crystal  case  functional  remark  result
hydroxylated monoclinic ZrO2(-111), with 4.5 bridging OH per nm²  HfCl4 adsorbed on a full inhibitor layer of (dimethylamino)trimethylsilane (bound by SiMe3(NMe2) + H* → SiC3H9* + C2H7N; 3.0 per nm²), less one molecule per cell,, 1.33 nm² cell  transition-state theory on r2SCAN+rVV10  not checked against measurements; with estimated vibrations  Arrhenius activation energy of molecular desorption (250 °C) 2.15 eV; log10 of the prefactor of molecular desorption in s⁻¹ (250 °C) 17.3; log10 of the rate constant of molecular desorption in s⁻¹ (150 °C) -8.4; log10 of the rate constant of molecular desorption in s⁻¹ (250 °C) -3.5; log10 of the rate constant of molecular desorption in s⁻¹ (350 °C) -0.2
third intermediate in the aqueous cleavage of the Si-N bond of Si(OH)3-N(SiH3)2 (a cluster model of silicon nitride) by HF with H3PO4  3 further explicit waters, etchant at 1 mol/L, its parts already together, associative path; at this point: adduct  B3LYP-D4/C-PCM  -  Si-N distance (bond to the leaving group) 1.983 Å; Si-F distance (new bond) 1.629 Å; angle between the new bond and the bond to the leaving group 88 degrees